Calculated properties

With RPBE ΔSCF on r2SCAN+rVV10 geometries, we obtain for a surface Ti atom (bonded to 8 Si, and to C of the adsorbate; 0.1 Å below the adsorbate-free surface's top heavy atom; one of 2 alike) beside intact adsorbed CF on clean C54-TiSi2(001) (θ = 0.64 nm⁻²) (remark: its lab check passed, but had no case like this; the thin slab distorts; the surface is metastable, as it has a lower form; at best metastable, as a reacted form is lower) a Ti 2p3/2 binding energy shift relative to the substrate peak of 0.40 eV.

Calculations on an In atom (bonded to 5 O at 2.08 to 2.23 Å) in In2O3 with an amorphous structure (defect-free, melt-quenched sample 7) with HSE06 on r2SCAN geometries (remark: such values missed their lab check, which had only other elements; a learned potential made the glass) yield a ¹¹⁵In NQCC (C_Q) of 293 MHz.

Calculations on an O atom (bonded to 3 In at 2.00 to 2.04 Å) in amorphous In-Ga mixed oxide with a molar In-to-Ga ratio of 2:1 (defect-free, melt-quenched sample 8) with HSE06 on r2SCAN geometries (remark: such values missed their lab check; a learned potential made the glass) yield a C_Q (e²qQ/h) of ¹⁷O of 5.38 MHz.

With r²SCAN, we obtain for α-Ga2O3 (R-3c) doped with Cl on 4.17% of the O sites (2.6×10²¹ cm⁻³) (periodic charge-neutral doping, pristine r2SCAN lattice constants, SOC not included) (remark: not checked against measurements) a Fermi level position above the CBM of 1.761 eV.

Calculations on platinum on the bismuth site in rhombohedral Bi2Te3 [No. 166] with DD-RSH-CAM (remark: a further charge may be stable; this method missed its lab check) yield a highest stable charge state of 1 e and a lowest stable charge state of -1 e.

Calculations on the decomposition of adsorbed Al(Me-amd)Cl to adsorbed Al(Me-amd) and adsorbed Cl on RuAl(110) terminated by both Al and Ru (Me-amd: N,N'-dimethylacetamidinate) with harmonic transition-state theory on optB88-vdW//rev-vdW-DF2 (remark: the same calculation in rev-vdW-DF2 missed its lab check on barriers) yield a base-10 logarithm of the forward reaction rate constant in s⁻¹ at 200 °C of 11.3, a base-10 logarithm of the forward reaction rate constant in s⁻¹ at 300 °C of 11.7, a base-10 logarithm of the forward reaction rate constant in s⁻¹ at 400 °C of 12.0 and a log₁₀(k_−1/s⁻¹), reverse step, per site with θ = 1 for each reacting adsorbate, T = 300 °C of 12.7.

With r2SCAN+rVV10, we obtain for a V_S–2F complex near the a-Al2O3/monolayer MoS2 interface (1L-MoS2 side of interface 1, defect-interface separation 1.5 Å) (remark: one site in one model; includes a wider rearrangement of the stack; its depth differs with its charge; not checked against measurements) a passivation reaction energy (exothermic negative), exchanging atoms with F2 gas molecules, Fermi level at mid-gap of monolayer MoS2 of -6.66 eV and a passivation reaction energy (negative if exothermic) from 2 HF, releasing H2 (Fermi level at mid-gap of monolayer MoS2) of -1.04 eV.

With rev-vdW-DF2//r2SCAN+rVV10, we obtain for the etch step *Ta + *OH + HF(g) → *Ta-F + H2O(g) (HF turning OH into H2O) on amorphous Ta2O5 with a surface OH density of 4.7 nm⁻² (one Ta whose initial Ta–O distances are 1.90, 1.90, 1.90, 2.04, 2.09, 2.10 Å, in a 1.27 nm² cell) (remark: not checked against measurements; a higher saddle may lie on the way; one patch of a glass that a learned potential made; the saddle covers only a later part of the step; the surface is metastable, as it has a lower form) a ΔE‡ measured from the separated reactants of -0.48 eV.

With CCSD(T) with measured sublimation enthalpies and rev-vdW-DF2's formation energy of the solid, we obtain for the reaction ScI3(g) + 5/2 SiH2Cl2(g) → ScSi(cr) + 3/2 SiI2(g) + 5 HCl(g) a ΔH_298K for the reaction of 6.16 eV.

With rev-vdW-DF2, we obtain for the band of the bend of OH bonded to Ga and In (the 2nd highest in wavenumber of 4 such; one mode per cell) at the reacting site before the step O-H* + WF6 → O-WF5* + HF on amorphous InGaZnO4 with 6.9 OH/nm² (1.2 nm² surface cell) (remark: not checked against measurements; one small patch, and a learned potential made the glass) an IIR per cell (E ⊥ surface) of 6.6 km/mol.

Calculations on the gas-phase ion-pair formation e⁻ + Sc(tBu)Cl2 → ScCl2⁻ + tBu⁺ + e⁻ with B2GP-PLYP-D3(BJ)//ωB97X-D3(BJ) (remark: not checked against measurements) yield a thermodynamic threshold energy at 0 K of 7.88 eV.

Calculations on an unsupported 2-cation-layer slab model of the rutile (P42/mnm) SnO2 (101) surface (uncovered surfaces) with r2SCAN+rVV10 (remark: not checked against measurements; the k-mesh can miss a band edge) yield an IP (average of both sides) of 7.62 eV, an electron affinity averaged over both surfaces of 6.15 eV and a calculated electronic band gap (counting any surface states) of 1.46 eV.

Calculations on the complex formed by fluorine on the nitrogen site and cadmium on the gallium site in hexagonal GaN (q = +1) with r²SCAN yield a Bader effective charge of an individual Ga atom at a distance of 2.6 Å from the defect center of 1.63 e, a Ga Bader charge (mean of 2 atoms, 2.7 Å from defect centre) of 1.63 e, a N Bader charge (mean of 3 atoms, 2.7 Å from defect centre) of -1.57 e, a Bader effective charge of an individual N atom at a distance of 3.0 Å from the defect center of -1.60 e, a N Bader charge (mean of 4 atoms, 3.3 Å from defect centre) of -1.60 e and a N Bader charge (mean of 2 atoms, 3.8 Å from defect centre) of -1.61 e.

Calculations on the reaction Si2Cl6* → 2 SiCl3* on Ni/Si-terminated NiSi(111) precovered with 1.9 dmap per nm² (1.54 nm² cell, dmap: 1-dimethylamino-2-propoxide) with harmonic transition-state theory on optB88-vdW//rev-vdW-DF2 (remark: the same calculation in rev-vdW-DF2 missed its lab check on clean surfaces' barriers; the layer has a lower arrangement that the search missed; only an estimate, as no saddle converged; may be too fast, as any rise to the separated fragments isn't counted) yield a base-10 logarithm of the forward reaction rate constant in s⁻¹ at 200 °C of 1.8, a base-10 logarithm of the forward reaction rate constant in s⁻¹ at 300 °C of 3.9, a base-10 logarithm of the forward reaction rate constant in s⁻¹ at 400 °C of 5.5 and a base-10 logarithm of the reaction probability per incident gas molecule at 300 °C, if not blocked by the layer of -6.5.

With r2SCAN ΔSCF on r2SCAN+rVV10 geometries, we obtain for a C atom (in C2H6N; bonded to 3 H and N; one of 2 alike) of reacted Sn(NMe2)4 (split into C6H18N3Sn (on Ge and Si) and C2H6N (on Si)) on bare Si0.5Ge0.5(100), with buckled dimers (p(2×2)) (coverage 0.82 per nm²) (remark: not checked against measurements; one random arrangement of the alloy; other products may be lower) a C 1s XPS peak shift in binding energy, referenced to the C site bonded to 3 H and N in the gas-phase TDMASn precursor of -0.59 eV, an initial-state term of the carbon 1s core-level shift (CLS), taking carbon bonded to 3 H and N in an isolated Sn[N(CH₃)₂]₄ molecule as zero of 1.06 eV and a screening contribution to the C 1s binding-energy shift relative to C bonded to 3 H and N in tetrakis(dimethylamido)tin vapour of -1.65 eV.

With r2SCAN ΔSCF on HSE06 geometries, we obtain for an added F atom (bonded to 3 Hf at 2.20 to 2.31 Å; 2.1 Å into the amorphous HfO2 from the interface) at an O vacancy with added 2 F (charge +2; 1.5 Å into the amorphous HfO2 from the interface) in a stack of bilayer of a-HfO2 on top of a-InGa3Zn2O8 (remark: atoms' shifts narrowly missed their lab check; one small model of the interface; includes a wider rearrangement of the stack) a core-level F 1s binding energy (on a scale that puts the mean O 1s line of the amorphous HfO2 at 531 eV, calibrated to one measured line of each element) of 686.77 eV.

Calculations on Ir(EtCp)(cod) adsorbed on Ir(211) precovered with 7.7 CO per nm² (1.82 nm² cell, cod: 1,5-cyclooctadiene) with r2SCAN+rVV10//rev-vdW-DF2 (remark: the same calculation in rev-vdW-DF2 missed its lab check on clean surfaces) yield an adsorption energy E_ads (negative = bound) of -2.32 eV.

Calculations on the reaction PH2C(CH3)3(g) → PHC(CH3)3* + H* (dissociative adsorption; PHC(CH3)3 goes to the In atom and H to the P atom) at two bonded surface atoms (bare In and bare P) on bare InP(111)A-(2×2) (1.80 nm² supercell) with rev-vdW-DF2//r2SCAN+rVV10 (remark: not checked against measurements) yield an adsorption energy before reaction (negative if bound) of -0.71 eV and a reaction energy relative to the separated reactants of -0.55 eV.

With r²SCAN, we obtain for the complex formed by zirconium on the hafnium site and tin on the hafnium site in monoclinic HfO2 [No. 14] (q = 0) a net Bader charge of one oxygen atom located 2.9 Å from the center of the defect, for the higher-valued of 2 kinds of site there of -1.30 e, an O Bader charge (mean of 2 atoms, 3.0 Å from defect centre) of -1.31 e, a Bader effective charge of an individual Hf atom at a distance of 3.1 Å from the defect center of 2.65 e, a Bader effective charge of an individual O atom at a distance of 3.2 Å from the defect center of -1.34 e, a Bader effective charge of an individual O atom at a distance of 3.6 Å from the defect center of -1.33 e and a Bader effective charge of an individual O atom at a distance of 3.8 Å from the defect center of -1.35 e.

With r2SCAN+rVV10, we obtain for the reaction I* + H* → HI(g) (recombinative desorption) at the two atoms of one dimer (Ge-I and Sn-H) on otherwise Cl-covered Ge(001)-2×1 (2.56 nm² cell) a zero-point correction to the activation barrier of -0.06 eV and a ZPE correction to the reaction energy, with separated products as the final state of -0.06 eV.

Calculations on a lone Co adatom on stepped Ag(111) at the B step (triangular microfacet) with transition-state theory on r2SCAN+rVV10 (remark: this method missed its lab check on barriers) yield a k_edge per path for hopping along the step foot (T = 25 °C) of 3.5e+06 s⁻¹, a k_edge per path for hopping along the step foot (T = 100 °C) of 5.1e+07 s⁻¹, a k_edge per path for hopping along the step foot (T = 250 °C) of 1.1e+09 s⁻¹ and a k_edge per path for hopping along the step foot (T = 400 °C) of 6.1e+09 s⁻¹.

Calculations on one impact of a neutral 50 eV Ar atom on bare a-Al2O3 (perpendicular impact on a slab at 0 K, lateral offsets of 0.79 Å from O lying 0.6 Å below the uppermost host atom and 0.88 Å from Al lying 1.2 Å below it, depth negative above that atom) with r2SCAN molecular dynamics (remark: one trajectory, not a mean; a learned potential made the glass) yield an instantaneous slab kinetic energy (t = 31.6 fs) of 29.49 eV, an instantaneous slab kinetic energy (t = 52.6 fs) of 21.21 eV, an instantaneous slab kinetic energy (t = 79.8 fs) of 16.90 eV, an instantaneous slab kinetic energy (t = 101.3 fs) of 18.30 eV, an instantaneous slab kinetic energy (t = 139.3 fs) of 18.00 eV and an instantaneous slab kinetic energy (t = 157.9 fs) of 17.60 eV.

Calculations on solid Rh(C8H13O3)3 (C8H13O3 has SMILES CC([O-])=CC(=O)OC(C)(C)C) (molecular crystal, P21/c symmetry, primitive-cell Z = 4, hypothetical structure with the Fe analogue as template) with rev-vdW-DF2 yield an average length of the Rh–O bonds of 2.008 Å, a closest intermolecular H···H contact of 2.02 Å, an intermolecular d_min(O···H) of 2.48 Å and an intermolecular d_min(C···H) of 2.76 Å.

With r²SCAN, we obtain for Y-doped wurtzite ZnO with Y on 4.17% of cation sites and charge-compensating vacancies on 2.08% of cation sites (fully relaxed, single Zn45Y2O48 SQS) (remark: not checked against measurements) a lattice parameter a of 3.253 Å and a lattice constant c of 5.199 Å.

Calculations on the splitting of the Mo–N bond of MoO2(OH)-NHMoO2OH (a molecular model of the oxidised surface of molybdenum nitride) on reaction with H3PO4 in water (extra explicit waters: 3, etchant: 1 M, path: new group binds to the metal first) with ωB97M-V/SMD//B3LYP-D4 (remark: this method missed its lab check; includes the metal's uptake of water; the metal may hold too few waters; forms with a further bridge, which can be much lower, were left out) yield an electronic energy of the pre-reaction complex with respect to the separated reactants of -102.9 kJ mol⁻¹, a relative electronic energy of TS1 (Mo–O bond forming, separated reactants = 0) of -83.1 kJ mol⁻¹, a ΔEel(INT1, bond intact, new non-aqua ligand on the metal) vs. separated reactants of -94.3 kJ mol⁻¹, an electronic energy change from the isolated reactants to transition state 2 (hydrogen transfer) of -92.0 kJ mol⁻¹, an electronic energy of the second reaction intermediate referenced to the free reactants (before bond cleavage, metal bearing a new non-water ligand) of -125.9 kJ mol⁻¹ and an electronic energy of the product complex relative to the isolated reactants of -164.5 kJ mol⁻¹.

With HSE06 on r2SCAN+rVV10 geometries, we obtain for sodium- and indium-codoped wurtzite ZnO, with 8.33% and 8.33% of cation sites occupied, respectively (zero stress, one Zn40Na4In4O48 SQS supercell, best unconstrained minimum-energy path found for switching 48 f.u.) a calculated electronic band gap (at the transition state) of 2.15 eV.

With HSE06-D3(BJ)//r2SCAN+rVV10, we obtain for the etch step (*O)2SiF2 + HCl(g) + NH3(g) → (*O)SiClF2 + *OH + NH3(g) (HCl breaking the Si-O back bond, with NH3 as the proton's relay; once the site has reacted with 1 HF) on amorphous SiO2 with 4.1 OH per nm² (at the Si that starts bonded to F at 1.57, F at 1.58, O at 1.60 and O at 1.61 Å, whose 1.61 Å bond breaks, 1.45 nm² cell) (remark: not checked against measurements; one patch of a glass that a learned potential made; one site of one small amorphous model; the product is barely a minimum; the surface is metastable, as it has a lower form) a reaction energy from separated reactants to adsorbed products of -0.67 eV and an E_des of the gaseous product of 0.60 eV.

Calculations on Zn-on-Hf substitutional defect near the amorphous HfO2/amorphous InGaZn4O7 heterointerface (depth 1.1 Å in a-HfO2 from interface 2, CN(O) = 6, EF at the a-InGaZn4O7 VBM, chemical potentials from hcp Zn and hcp Hf) with HISS (remark: one site in one model; not converged with the cell's size; a hybrid's energy for a metal is a doubtful reference; not checked against measurements) yield a formation energy, charge state -2 of 12.82 eV.

With ωB97M-V/SMD//B3LYP-D4, we obtain for water attack on cluster-modeled InAs (In(OH)2(H2O)-AsH2) with In-As bond rupture in aqueous solution (extra explicit H2O: 4, medium: pure water, reaction: hydrolysis) (remark: this method missed its lab check; the metal has fewer neighbors than in many solids, so may react far more easily than its film; the metal may hold too few waters; ωB97M-V's barriers on metals are below measured ones) a gas-phase electronic term ΔE‡_gas of the Gibbs energy of activation at 25 °C of 163.5 kJ mol⁻¹, a ΔΔG‡_solv (continuum model, 25 °C) of -49.7 kJ mol⁻¹, a ZPE part of the Gibbs barrier (25 °C) of -15.0 kJ mol⁻¹, a ΔH_therm contribution to ΔG‡(25 °C) of -1.7 kJ mol⁻¹ and a −TΔS contribution to ΔG‡ at 25 °C of 4.3 kJ mol⁻¹.

Calculations on an unsupported (101) thin film of I41/amd anatase TiO2 with a thickness of 6 metal-atom layers (2×1 cell, bare, doped with 1 N for O and 1 F for O per 39 Å² cell, dopants in the outermost cation layer) with LDA on r2SCAN+rVV10 geometries (remark: the same calculation in r2SCAN+rVV10 missed its lab check) yield a dopant segregation energy with respect to the film centre (negative if favourable) of -0.363 eV per N.

With ωB97M-V//ωB97X-D3(BJ), we obtain for the reactant complex of the gas-phase reaction Hf(MeCp)2(CH3)2 + Si(OH)2(OSiH3)2 → Hf(OSi(OH)(OSiH3)2)(MeCp)2(CH3) + CH4 (singlet; second reactant: a molecular model of a geminal silanol; surface modeled: silica) (remark: not checked against measurements) a relative enthalpy at 298 K (vs. separated reactants) of -31.4 kJ mol⁻¹.

Calculations on platinum on the germanium site in tetragonal GeO2 with DD-RSH-CAM (remark: spin-orbit coupling matters here, and is left out; less sure for a partly filled d or f shell; the host's gap may be too wide) yield a (+1/0) defect level above the top of the valence band of 1.06 eV and a (+1/0) defect level below the bottom of the conduction band of 4.13 eV.